DFT results

Li5TaS5 (C2/m)
functional: PBE
calculated smallest direct gap: 0.958 eV

Ca2In2O5 (Ima2)
functional: HSE06@PBE
calculated smallest direct gap: 2.243 eV

Mo3WS8 (Pmm2), (010) in-plane biaxial strain of +1%
functional: PBE+D3(BJ)
calculated smallest direct gap: 1.424 eV

gallium arsenide, lattice parameters set to GaP values
functional: PBE
calculated smallest direct gap: 1.137 eV
observed: unstrained GaAs (F-43m): band gap = 1.4 eV (300 K)